Relaxed structures from a DFT study of Cu substituting for Si at the coincidence interface of tetragonal WSi2(110) with Si-terminated 3C-SiC(111)

They can include metastable forms and reference structures, such as a clean host or a free molecule. Learned potentials proposed many of the starting structures, and made any amorphous part.

A periodic cell (C36CuSi83W24), relaxed in r2SCAN with the first 30 atoms held:
144
Lattice="9.0288 0 0 4.4595 7.8506 0 -0.4558 -0.2653 24.1476" pbc="T T T"
Si -0.055 -0.036 20.827
Si 7.448 2.585 20.827
Si 1.467 2.605 20.884
Si 4.468 2.589 20.877
Si 2.936 5.221 20.877
Si 5.922 5.197 20.877
Si 2.953 -0.04 21.004
Si 5.972 -0.029 20.993
Si 8.93 5.203 21.004
C 8.975 1.719 21.373
C 4.418 4.322 21.438
C 2.96 1.753 21.627
C 5.986 1.76 21.574
C 7.391 4.273 21.568
C 10.493 4.323 21.627
C 5.844 6.931 21.568
C 8.92 6.942 21.581
C 11.993 6.951 21.574
Si 8.912 1.683 23.246
Si 4.374 4.296 23.319
Si 4.36 1.635 23.593
W 6.633 2.965 23.634
Si 11.082 5.598 23.593
W 4.332 6.918 23.634
Si 2.108 0.339 23.692
Si 6.671 0.378 23.738
W 2.113 2.98 23.669
Si 8.842 4.28 23.692
Si 6.616 5.601 23.697
W 8.863 6.909 23.809
Si 5.953 2.605 1.729
Si 10.477 2.593 1.696
Si 3.672 3.887 1.695
Si 8.192 3.867 1.75
Si 3.684 6.504 1.729
Si 5.887 7.827 1.749
W 3.704 1.275 1.806
W 8.219 1.279 1.814
W 5.929 5.2 1.79
W 10.445 5.205 1.806
Si 8.178 6.51 1.814
Si 10.435 7.823 1.815
Si 2.579 0.624 4.034
Si 7.102 0.629 4.036
Si 4.815 1.925 4.036
Si 9.333 1.927 4.042
W 2.554 3.236 4.041
W 7.069 3.237 4.046
Si 4.806 4.547 4.025
Si 9.325 4.548 4.034
Si 7.038 5.846 4.032
Si 11.56 5.849 4.036
W 4.784 7.161 4.046
W 9.3 7.163 4.072
Si 1.445 -0.041 6.318
Si 5.957 -0.039 6.344
W 3.694 1.27 6.306
W 8.209 1.272 6.3
Si 1.43 2.581 6.312
Si 5.945 2.58 6.31
Si 3.66 3.879 6.299
Si 8.186 3.89 6.318
W 5.922 5.196 6.288
W 10.437 5.197 6.307
Si 3.659 6.508 6.31
Si 8.18 6.51 6.333
W 7.063 3.219 8.525
Si 4.777 4.529 8.524
W 4.767 7.163 8.525
Si 2.583 0.615 8.622
Si 7.088 0.618 8.65
Si 4.805 1.923 8.622
Si 9.32 1.918 8.621
W 2.53 3.221 8.556
Si 9.32 4.553 8.623
Si 11.554 5.84 8.625
Si 7.067 5.862 8.605
W 9.306 7.164 8.59
W 5.867 5.163 10.646
W 8.21 1.271 10.802
Si 5.963 2.608 10.849
Si 3.686 3.89 10.8
Si 8.145 3.978 10.787
Si 5.966 7.727 10.787
W 3.679 1.354 10.859
Si 1.415 2.566 10.938
W 10.507 5.137 10.864
Si 3.695 6.506 10.851
Si 5.891 -0.08 11.029
Cu 8.138 6.479 11.063
Si 5.959 5.221 13.172
Si -0.051 0.023 13.256
Si 3.047 0.042 13.282
Si 4.437 2.525 13.261
Si 7.499 2.564 13.257
Si 2.864 5.231 13.263
Si 9.044 5.249 13.284
Si 6.001 -0.01 13.363
Si 1.504 2.631 13.444
C 4.427 4.329 13.831
C 7.492 4.345 13.867
C 5.955 6.987 13.866
C 5.984 1.738 13.958
C 9.013 1.745 13.976
C 8.964 6.972 13.999
C 11.972 6.964 13.96
C 2.972 1.733 14.065
C 10.479 4.35 14.067
Si 5.974 1.732 15.839
Si 4.442 4.338 15.763
Si 7.475 4.347 15.791
Si 5.947 6.971 15.79
Si 11.962 6.958 15.839
Si 2.975 1.729 15.915
Si 8.997 1.735 15.877
Si 10.477 4.353 15.916
Si 8.95 6.962 15.868
C 5.955 3.484 16.431
C 4.447 6.075 16.431
C 1.468 0.844 16.503
C 4.486 0.847 16.525
C 7.481 0.852 16.472
C 2.969 3.481 16.506
C 8.964 3.478 16.504
C 7.444 6.085 16.476
C 10.457 6.101 16.526
Si 5.952 3.472 18.328
Si 4.436 6.077 18.328
Si 1.463 0.845 18.381
Si 4.472 0.834 18.413
Si 7.47 0.845 18.357
Si 2.96 3.474 18.372
Si 8.963 3.471 18.381
Si 7.443 6.084 18.388
Si 10.44 6.094 18.414
C -0.049 -0.036 18.959
C 1.461 2.602 19.001
C 4.46 2.583 19.002
C 7.45 2.592 18.959
C 2.926 5.219 19.002
C 5.938 5.208 18.991
C 2.953 -0.024 19.071
C 5.986 -0.019 19.074
C 8.943 5.196 19.071

A periodic cell (C36CuSi83W24), relaxed in r2SCAN with the first 30 atoms held:
144
Lattice="9.0288 0 0 4.4595 7.8506 0 -0.4558 -0.2653 24.1476" pbc="T T T"
Si -0.055 -0.036 20.827
Si 7.448 2.585 20.827
Si 1.467 2.605 20.884
Si 4.468 2.589 20.877
Si 2.936 5.221 20.877
Si 5.922 5.197 20.877
Si 2.953 -0.04 21.004
Si 5.972 -0.029 20.993
Si 8.93 5.203 21.004
C 8.975 1.719 21.373
C 4.418 4.322 21.438
C 2.96 1.753 21.627
C 5.986 1.76 21.574
C 7.391 4.273 21.568
C 10.493 4.323 21.627
C 5.844 6.931 21.568
C 8.92 6.942 21.581
C 11.993 6.951 21.574
Si 8.912 1.683 23.246
Si 4.374 4.296 23.319
Si 4.36 1.635 23.593
W 6.633 2.965 23.634
Si 11.082 5.598 23.593
W 4.332 6.918 23.634
Si 2.108 0.339 23.692
Si 6.671 0.378 23.738
W 2.113 2.98 23.669
Si 8.842 4.28 23.692
Si 6.616 5.601 23.697
W 8.863 6.909 23.809
Si 5.953 2.605 1.728
Si 10.477 2.594 1.696
Si 3.672 3.888 1.694
Si 8.191 3.867 1.748
Si 3.684 6.504 1.728
Si 5.887 7.827 1.748
W 3.704 1.276 1.804
W 8.22 1.28 1.813
W 5.928 5.2 1.788
W 10.446 5.205 1.804
Si 8.178 6.51 1.812
Si 10.435 7.824 1.812
Si 2.58 0.627 4.03
Si 7.104 0.63 4.031
Si 4.816 1.928 4.035
Si 9.335 1.928 4.043
W 2.555 3.237 4.042
W 7.069 3.237 4.043
Si 4.805 4.547 4.022
Si 9.327 4.548 4.03
Si 7.036 5.845 4.029
Si 11.562 5.849 4.035
W 4.784 7.162 4.043
W 9.301 7.164 4.064
Si 1.441 -0.038 6.308
Si 5.96 -0.037 6.326
W 3.691 1.278 6.301
W 8.208 1.272 6.297
Si 1.432 2.583 6.326
Si 5.941 2.585 6.313
Si 3.666 3.884 6.316
Si 8.186 3.886 6.308
W 5.921 5.196 6.285
W 10.441 5.192 6.302
Si 3.66 6.503 6.313
Si 8.184 6.513 6.309
W 7.066 3.221 8.523
Si 7.06 5.858 8.533
W 4.77 7.166 8.523
Si 2.573 0.616 8.606
Si 7.088 0.62 8.633
Si 4.792 1.922 8.629
Si 9.328 1.923 8.631
W 2.529 3.221 8.563
Si 4.762 4.521 8.6
Si 9.315 4.545 8.607
Si 11.546 5.831 8.63
W 9.302 7.163 8.557
W 5.976 5.227 10.644
Si 1.418 -0.063 10.807
W 8.196 1.264 10.806
Si 5.881 2.664 10.806
Si 8.153 3.876 10.808
Si 3.701 6.409 10.808
Si 8.142 6.487 10.846
W 3.68 1.191 10.851
W 10.363 5.222 10.853
Si 5.963 -0.036 10.979
Si 1.491 2.614 11.003
Cu 3.674 3.885 11.082
Si 5.976 5.23 13.169
Si -0.057 0.033 13.258
Si 3.05 0.06 13.289
Si 4.423 2.532 13.269
Si 7.506 2.552 13.259
Si 2.863 5.213 13.27
Si 9.063 5.24 13.29
Si 5.983 -0.021 13.352
Si 1.483 2.616 13.444
C 4.443 4.338 13.84
C 5.976 1.735 13.94
C 7.501 4.341 13.861
C 5.956 6.995 13.86
C 11.965 6.957 13.941
C 9 1.735 14.011
C 8.956 6.965 13.998
C 2.967 1.74 14.079
C 10.483 4.339 14.079
Si 5.971 1.729 15.833
Si 4.447 4.34 15.769
Si 7.48 4.345 15.791
Si 5.949 6.975 15.79
Si 11.958 6.954 15.834
Si 2.974 1.731 15.921
Si 8.991 1.73 15.889
Si 10.48 4.348 15.922
Si 8.95 6.961 15.867
C 5.959 3.481 16.429
C 4.447 6.079 16.428
C 1.468 0.844 16.51
C 4.485 0.845 16.526
C 7.473 0.846 16.473
C 2.974 3.483 16.512
C 8.965 3.476 16.511
C 7.444 6.085 16.475
C 10.456 6.099 16.527
Si 5.953 3.47 18.327
Si 4.435 6.078 18.327
Si 1.463 0.845 18.384
Si 4.472 0.833 18.414
Si 7.466 0.841 18.358
Si 2.961 3.475 18.376
Si 8.963 3.471 18.384
Si 7.443 6.083 18.388
Si 10.439 6.093 18.414
C -0.051 -0.036 18.959
C 1.462 2.602 19.003
C 4.461 2.582 19.003
C 7.45 2.59 18.959
C 2.926 5.219 19.003
C 5.937 5.207 18.989
C 2.953 -0.025 19.072
C 5.985 -0.021 19.077
C 8.943 5.196 19.072

A periodic cell (C36CuSi83W24), relaxed in r2SCAN with the first 30 atoms held:
144
Lattice="9.0288 0 0 4.4595 7.8506 0 -0.4558 -0.2653 24.1476" pbc="T T T"
Si -0.055 -0.036 20.827
Si 7.448 2.585 20.827
Si 1.467 2.605 20.884
Si 4.468 2.589 20.877
Si 2.936 5.221 20.877
Si 5.922 5.197 20.877
Si 2.953 -0.04 21.004
Si 5.972 -0.029 20.993
Si 8.93 5.203 21.004
C 8.975 1.719 21.373
C 4.418 4.322 21.438
C 2.96 1.753 21.627
C 5.986 1.76 21.574
C 7.391 4.273 21.568
C 10.493 4.323 21.627
C 5.844 6.931 21.568
C 8.92 6.942 21.581
C 11.993 6.951 21.574
Si 8.912 1.683 23.246
Si 4.374 4.296 23.319
Si 4.36 1.635 23.593
W 6.633 2.965 23.634
Si 11.082 5.598 23.593
W 4.332 6.918 23.634
Si 2.108 0.339 23.692
Si 6.671 0.378 23.738
W 2.113 2.98 23.669
Si 8.842 4.28 23.692
Si 6.616 5.601 23.697
W 8.863 6.909 23.809
Si 5.954 2.606 1.727
Si 10.477 2.594 1.696
Si 3.673 3.888 1.693
Si 8.193 3.868 1.748
Si 3.684 6.505 1.727
Si 5.888 7.828 1.747
W 3.705 1.276 1.804
W 8.22 1.28 1.813
W 5.929 5.201 1.787
W 10.447 5.206 1.804
Si 8.179 6.511 1.811
Si 10.436 7.825 1.812
Si 2.581 0.627 4.031
Si 7.105 0.631 4.036
Si 4.816 1.927 4.034
Si 9.333 1.927 4.04
W 2.555 3.237 4.037
W 7.07 3.239 4.044
Si 4.807 4.548 4.018
Si 9.327 4.549 4.031
Si 7.04 5.848 4.026
Si 11.561 5.85 4.034
W 4.786 7.162 4.043
W 9.303 7.165 4.064
Si 1.441 -0.034 6.312
Si 5.958 -0.037 6.336
W 3.697 1.272 6.304
W 8.209 1.273 6.303
Si 1.427 2.581 6.308
Si 5.949 2.582 6.303
Si 3.665 3.883 6.301
Si 8.189 3.884 6.313
W 5.927 5.199 6.279
W 10.439 5.201 6.304
Si 3.662 6.511 6.303
Si 8.186 6.514 6.315
W 2.547 3.232 8.525
W 7.058 3.233 8.531
Si 4.783 4.534 8.525
Si 7.059 5.859 8.545
W 4.775 7.155 8.531
Si 2.57 0.641 8.603
Si 7.098 0.626 8.636
Si 4.808 1.916 8.625
Si 9.334 4.533 8.604
Si 11.548 5.848 8.625
W 9.299 7.162 8.598
Si 9.343 1.933 8.685
W 5.925 5.199 10.644
Si 3.639 3.868 10.747
Si 1.434 -0.017 10.764
W 8.174 1.252 10.822
Si 8.201 3.869 10.764
W 3.704 1.287 10.879
Si 5.944 2.643 10.872
W 10.456 5.2 10.879
Si 3.712 6.477 10.872
Si 8.132 6.483 10.876
Si 5.961 -0.035 11.029
Cu 1.422 2.577 11.059
Si 5.957 5.218 13.161
Si -0.063 0.024 13.258
Si 3.057 0.039 13.295
Si 4.444 2.522 13.269
Si 7.496 2.549 13.258
Si 2.866 5.234 13.269
Si 9.05 5.254 13.295
Si 6 -0.013 13.374
Si 1.488 2.617 13.432
C 4.43 4.329 13.828
C 7.494 4.343 13.849
C 5.956 6.987 13.849
C 5.982 1.734 13.971
C 9.005 1.737 13.992
C 8.965 6.969 14.011
C 11.969 6.961 13.971
C 2.971 1.732 14.059
C 10.48 4.343 14.059
Si 5.974 1.729 15.847
Si 4.444 4.337 15.761
Si 7.477 4.346 15.787
Si 5.949 6.97 15.787
Si 11.961 6.956 15.847
Si 2.974 1.727 15.915
Si 8.993 1.73 15.881
Si 10.477 4.348 15.915
Si 8.953 6.961 15.875
C 5.957 3.484 16.429
C 4.449 6.074 16.429
C 1.468 0.842 16.502
C 4.484 0.846 16.528
C 7.478 0.848 16.479
C 2.971 3.48 16.503
C 8.964 3.476 16.502
C 7.445 6.084 16.473
C 10.457 6.096 16.528
Si 5.953 3.472 18.328
Si 4.437 6.076 18.328
Si 1.463 0.844 18.381
Si 4.471 0.834 18.416
Si 7.469 0.843 18.361
Si 2.961 3.474 18.372
Si 8.963 3.471 18.381
Si 7.443 6.083 18.389
Si 10.44 6.091 18.416
C -0.049 -0.037 18.958
C 1.461 2.601 18.999
C 4.46 2.583 19.001
C 7.45 2.591 18.958
C 2.927 5.218 19.001
C 5.939 5.207 18.99
C 2.953 -0.025 19.07
C 5.986 -0.021 19.074
C 8.943 5.195 19.07

A periodic cell (C36CuSi83W24), relaxed in r2SCAN with the first 30 atoms held:
144
Lattice="9.0288 0 0 4.4595 7.8506 0 -0.4558 -0.2653 24.1476" pbc="T T T"
Si -0.055 -0.036 20.827
Si 7.448 2.585 20.827
Si 1.467 2.605 20.884
Si 4.468 2.589 20.877
Si 2.936 5.221 20.877
Si 5.922 5.197 20.877
Si 2.953 -0.04 21.004
Si 5.972 -0.029 20.993
Si 8.93 5.203 21.004
C 8.975 1.719 21.373
C 4.418 4.322 21.438
C 2.96 1.753 21.627
C 5.986 1.76 21.574
C 7.391 4.273 21.568
C 10.493 4.323 21.627
C 5.844 6.931 21.568
C 8.92 6.942 21.581
C 11.993 6.951 21.574
Si 8.912 1.683 23.246
Si 4.374 4.296 23.319
Si 4.36 1.635 23.593
W 6.633 2.965 23.634
Si 11.082 5.598 23.593
W 4.332 6.918 23.634
Si 2.108 0.339 23.692
Si 6.671 0.378 23.738
W 2.113 2.98 23.669
Si 8.842 4.28 23.692
Si 6.616 5.601 23.697
W 8.863 6.909 23.809
Si 5.953 2.604 1.727
Si 10.477 2.592 1.696
Si 3.672 3.886 1.695
Si 8.191 3.866 1.749
Si 3.684 6.503 1.728
Si 5.887 7.826 1.748
W 3.704 1.274 1.806
W 8.22 1.278 1.815
W 5.929 5.199 1.789
W 10.446 5.204 1.805
Si 8.179 6.509 1.812
Si 10.435 7.822 1.813
Si 2.58 0.625 4.033
Si 7.105 0.628 4.033
Si 4.814 1.923 4.039
Si 9.334 1.925 4.043
W 2.554 3.235 4.043
W 7.069 3.236 4.046
Si 4.806 4.545 4.019
Si 9.326 4.547 4.031
Si 7.038 5.845 4.028
Si 11.561 5.848 4.034
W 4.785 7.159 4.048
W 9.301 7.161 4.069
Si 1.443 -0.038 6.314
Si 5.955 -0.039 6.329
W 3.691 1.271 6.313
W 8.208 1.268 6.304
Si 1.431 2.577 6.324
Si 5.947 2.579 6.305
Si 3.663 3.876 6.299
Si 8.188 3.884 6.306
W 5.921 5.192 6.284
W 10.438 5.192 6.309
Si 3.658 6.505 6.315
Si 8.18 6.513 6.322
W 7.061 3.229 8.52
Si 4.777 4.527 8.533
Si 7.041 5.869 8.55
W 4.768 7.145 8.516
Si 7.092 0.62 8.631
Si 4.803 1.914 8.612
Si 9.326 1.895 8.637
W 2.523 3.224 8.585
Si 9.316 4.541 8.606
Si 11.553 5.845 8.627
W 9.305 7.152 8.595
Si 2.554 0.605 8.665
W 5.936 5.139 10.639
W 8.136 1.336 10.793
Si 5.935 2.617 10.84
Si 3.683 3.901 10.808
Si 8.16 3.904 10.803
Si 8.074 6.533 10.818
Si 3.775 6.551 10.841
W 3.74 1.33 10.854
Si 1.414 2.524 10.94
W 10.453 5.173 10.876
Si 5.971 -0.041 11.006
Cu 1.406 -0.015 11.066
Si 7.507 2.546 13.242
Si 5.962 5.201 13.166
Si -0.049 0.024 13.256
Si 3.039 0.048 13.284
Si 4.428 2.529 13.257
Si 2.855 5.232 13.261
Si 9.06 5.244 13.289
Si 5.993 -0.005 13.357
Si 1.491 2.639 13.468
C 4.422 4.331 13.831
C 7.501 4.336 13.853
C 5.958 6.973 13.86
C 5.978 1.741 13.95
C 9.011 1.739 13.992
C 8.956 6.971 13.987
C 11.966 6.968 13.955
C 2.965 1.735 14.063
C 10.482 4.354 14.088
Si 5.972 1.733 15.834
Si 4.441 4.339 15.761
Si 7.48 4.344 15.786
Si 5.949 6.966 15.792
Si 11.958 6.959 15.837
Si 2.973 1.729 15.917
Si 8.996 1.733 15.883
Si 10.478 4.354 15.929
Si 8.949 6.963 15.862
C 5.956 3.485 16.426
C 4.445 6.077 16.428
C 1.468 0.841 16.503
C 4.485 0.847 16.521
C 7.477 0.852 16.472
C 2.971 3.48 16.509
C 8.964 3.477 16.509
C 7.446 6.083 16.473
C 10.454 6.105 16.528
Si 5.952 3.473 18.325
Si 4.435 6.078 18.327
Si 1.463 0.844 18.381
Si 4.472 0.834 18.412
Si 7.468 0.845 18.357
Si 2.961 3.474 18.375
Si 8.962 3.471 18.384
Si 7.444 6.083 18.388
Si 10.439 6.096 18.415
C -0.05 -0.036 18.958
C 1.461 2.601 19.001
C 4.461 2.583 19.001
C 7.449 2.592 18.959
C 2.925 5.219 19.001
C 5.938 5.208 18.988
C 2.953 -0.025 19.07
C 5.986 -0.018 19.075
C 8.943 5.196 19.071

A periodic cell (C36CuSi83W24), relaxed in r2SCAN with the first 30 atoms held:
144
Lattice="9.0288 0 0 4.4595 7.8506 0 -0.4558 -0.2653 24.1476" pbc="T T T"
Si -0.055 -0.036 20.827
Si 7.448 2.585 20.827
Si 1.467 2.605 20.884
Si 4.468 2.589 20.877
Si 2.936 5.221 20.877
Si 5.922 5.197 20.877
Si 2.953 -0.04 21.004
Si 5.972 -0.029 20.993
Si 8.93 5.203 21.004
C 8.975 1.719 21.373
C 4.418 4.322 21.438
C 2.96 1.753 21.627
C 5.986 1.76 21.574
C 7.391 4.273 21.568
C 10.493 4.323 21.627
C 5.844 6.931 21.568
C 8.92 6.942 21.581
C 11.993 6.951 21.574
Si 8.912 1.683 23.246
Si 4.374 4.296 23.319
Si 4.36 1.635 23.593
W 6.633 2.965 23.634
Si 11.082 5.598 23.593
W 4.332 6.918 23.634
Si 2.108 0.339 23.692
Si 6.671 0.378 23.738
W 2.113 2.98 23.669
Si 8.842 4.28 23.692
Si 6.616 5.601 23.697
W 8.863 6.909 23.809
Si 1.453 2.58 1.696
Si 5.959 2.591 1.728
Si 3.677 3.874 1.695
Si 8.197 3.854 1.748
Si 3.688 6.49 1.727
Si 5.891 7.812 1.75
W 3.709 1.263 1.806
W 8.224 1.265 1.815
W 5.933 5.187 1.788
W 10.45 5.193 1.806
Si 8.184 6.496 1.813
Si 10.44 7.81 1.813
Si 2.589 0.6 4.032
Si 7.113 0.602 4.035
Si 4.825 1.899 4.035
Si 9.343 1.901 4.044
W 2.564 3.21 4.042
W 7.078 3.212 4.045
Si 4.814 4.521 4.021
Si 9.337 4.523 4.036
Si 7.047 5.819 4.028
Si 11.569 5.823 4.038
W 4.793 7.135 4.049
W 9.31 7.137 4.07
W 3.707 1.237 6.306
W 8.222 1.232 6.304
Si 1.446 2.545 6.313
Si 5.959 2.541 6.303
Si 3.675 3.846 6.308
Si 8.201 3.847 6.31
W 5.938 5.157 6.284
W 10.454 5.156 6.312
Si 3.669 6.467 6.316
Si 8.199 6.474 6.317
Si 5.915 7.773 6.317
Si 10.434 7.773 6.341
W 7.079 3.181 8.52
Si 4.791 4.498 8.539
Si 7.087 5.806 8.547
W 4.804 7.095 8.517
Si 2.586 0.563 8.61
Si 4.831 1.864 8.612
Si 9.336 1.864 8.617
W 2.554 3.16 8.575
Si 9.35 4.492 8.611
W 9.32 7.115 8.587
Si 7.119 0.55 8.662
Si 11.572 5.802 8.69
W 5.985 5.107 10.639
W 3.708 1.21 10.838
W 8.209 1.281 10.8
Si 5.96 2.544 10.834
Si 3.733 3.847 10.765
Si 8.177 3.832 10.798
Si 5.836 7.69 10.796
W 10.404 5.061 10.895
Si 8.163 6.433 10.874
Si 1.456 2.453 10.97
Si 10.512 7.702 11.033
Cu 3.693 6.426 11.087
Si 7.498 2.569 13.25
Si 5.961 5.238 13.168
Si -0.064 0.045 13.254
Si 3.035 0.077 13.279
Si 4.42 2.556 13.262
Si 2.903 5.283 13.282
Si 9.024 5.288 13.301
Si 5.976 0.007 13.374
Si 1.465 2.666 13.42
C 4.434 4.353 13.849
C 5.967 1.762 13.947
C 7.492 4.359 13.859
C 5.951 7.005 13.861
C 2.943 1.772 14.046
C 8.998 1.763 13.997
C 10.481 4.396 14.038
C 8.941 7 14.012
C 11.956 7.002 13.983
Si 5.966 1.751 15.837
Si 4.444 4.357 15.77
Si 7.474 4.363 15.793
Si 5.946 6.988 15.788
Si 2.961 1.753 15.902
Si 8.988 1.75 15.88
Si 10.475 4.381 15.906
Si 8.941 6.984 15.874
Si 11.953 6.981 15.854
C 5.955 3.5 16.433
C 4.444 6.094 16.433
C 1.462 0.861 16.501
C 4.473 0.87 16.519
C 7.471 0.873 16.48
C 2.963 3.503 16.499
C 8.966 3.498 16.498
C 7.439 6.1 16.479
C 10.448 6.121 16.532
Si 5.951 3.482 18.329
Si 4.434 6.088 18.329
Si 4.466 0.847 18.41
Si 1.46 0.855 18.379
Si 7.465 0.856 18.361
Si 2.956 3.487 18.369
Si 8.963 3.484 18.379
Si 7.44 6.093 18.39
Si 10.435 6.104 18.417
C -0.052 -0.026 18.958
C 1.459 2.611 19
C 4.457 2.594 19
C 7.45 2.603 18.959
C 2.923 5.229 19.002
C 5.936 5.216 18.992
C 2.95 -0.015 19.07
C 5.981 -0.008 19.074
C 8.941 5.205 19.073

A periodic cell (C36CuSi83W24), relaxed in r2SCAN with the first 30 atoms held:
144
Lattice="9.0288 0 0 4.4595 7.8506 0 -0.4558 -0.2653 24.1476" pbc="T T T"
Si -0.055 -0.036 20.827
Si 7.448 2.585 20.827
Si 1.467 2.605 20.884
Si 4.468 2.589 20.877
Si 2.936 5.221 20.877
Si 5.922 5.197 20.877
Si 2.953 -0.04 21.004
Si 5.972 -0.029 20.993
Si 8.93 5.203 21.004
C 8.975 1.719 21.373
C 4.418 4.322 21.438
C 2.96 1.753 21.627
C 5.986 1.76 21.574
C 7.391 4.273 21.568
C 10.493 4.323 21.627
C 5.844 6.931 21.568
C 8.92 6.942 21.581
C 11.993 6.951 21.574
Si 8.912 1.683 23.246
Si 4.374 4.296 23.319
Si 4.36 1.635 23.593
W 6.633 2.965 23.634
Si 11.082 5.598 23.593
W 4.332 6.918 23.634
Si 2.108 0.339 23.692
Si 6.671 0.378 23.738
W 2.113 2.98 23.669
Si 8.842 4.28 23.692
Si 6.616 5.601 23.697
W 8.863 6.909 23.809
Si 1.435 -0.019 1.746
Si 1.455 2.598 1.695
Si 5.96 2.61 1.725
Si 3.679 3.892 1.691
Si 8.199 3.872 1.746
Si 3.691 6.509 1.725
W 3.712 1.282 1.802
W 8.228 1.285 1.809
W 5.935 5.205 1.784
W 10.454 5.21 1.801
Si 8.185 6.515 1.811
Si 10.443 7.829 1.809
Si 2.594 0.636 4.028
Si 7.121 0.641 4.029
Si 4.83 1.935 4.029
Si 9.348 1.937 4.04
W 2.569 3.247 4.035
W 7.082 3.248 4.038
Si 4.818 4.556 4.017
Si 9.34 4.557 4.028
Si 7.05 5.855 4.02
Si 11.575 5.86 4.029
W 4.799 7.17 4.038
W 9.316 7.174 4.059
Si 1.462 -0.023 6.301
Si 5.986 -0.02 6.315
W 3.71 1.292 6.297
W 8.232 1.288 6.296
Si 1.454 2.598 6.318
Si 5.968 2.593 6.306
Si 3.682 3.894 6.301
Si 8.208 3.899 6.301
W 5.938 5.208 6.275
W 10.461 5.205 6.297
Si 3.679 6.525 6.306
Si 8.198 6.523 6.299
W 7.089 3.254 8.521
Si 4.806 4.549 8.537
Si 7.084 5.874 8.536
W 4.808 7.173 8.522
W 9.319 7.176 8.512
Si 2.597 0.641 8.602
Si 4.845 1.918 8.61
Si 9.342 1.933 8.628
W 2.563 3.243 8.584
Si 9.346 4.558 8.603
Si 11.567 5.882 8.61
Si 7.103 0.631 8.678
W 5.952 5.216 10.647
Si 1.481 -0.055 10.82
W 8.253 1.3 10.829
Si 5.992 2.61 10.806
Si 3.702 3.906 10.83
Si 8.189 3.931 10.82
Si 3.705 6.538 10.806
Si 8.218 6.534 10.771
W 3.718 1.281 10.851
W 10.456 5.217 10.851
Cu 5.98 -0.023 10.995
Si 1.456 2.599 11.083
Si 5.945 5.211 13.174
Si -0.078 0.019 13.277
Si 5.961 -0.035 13.315
Si 3.018 0.052 13.297
Si 4.392 2.514 13.27
Si 7.485 2.538 13.277
Si 2.834 5.193 13.27
Si 9.042 5.214 13.297
Si 1.445 2.592 13.456
C 4.413 4.319 13.839
C 5.951 1.715 13.941
C 7.474 4.328 13.867
C 11.937 6.943 13.941
C 5.933 6.977 13.867
C 8.969 1.716 14.041
C 8.93 6.949 13.981
C 2.937 1.725 14.086
C 10.457 4.317 14.086
Si 5.953 1.714 15.836
Si 4.427 4.327 15.766
Si 7.461 4.333 15.796
Si 11.937 6.945 15.836
Si 5.931 6.962 15.796
Si 2.953 1.718 15.925
Si 8.969 1.716 15.905
Si 10.459 4.334 15.925
Si 8.931 6.949 15.862
C 5.94 3.469 16.428
C 4.428 6.067 16.428
C 1.45 0.832 16.518
C 4.466 0.832 16.525
C 7.452 0.833 16.484
C 2.957 3.471 16.514
C 8.946 3.466 16.518
C 7.428 6.074 16.476
C 10.436 6.088 16.525
Si 5.942 3.463 18.327
Si 4.424 6.072 18.327
Si 1.453 0.838 18.388
Si 4.462 0.825 18.414
Si 7.454 0.834 18.363
Si 2.951 3.469 18.376
Si 8.952 3.465 18.388
Si 7.434 6.077 18.389
Si 10.428 6.087 18.414
C -0.06 -0.043 18.962
C 1.453 2.596 19.005
C 4.452 2.576 19.003
C 7.44 2.584 18.962
C 2.916 5.214 19.003
C 5.928 5.201 18.988
C 2.944 -0.031 19.074
C 5.974 -0.027 19.079
C 8.934 5.19 19.074
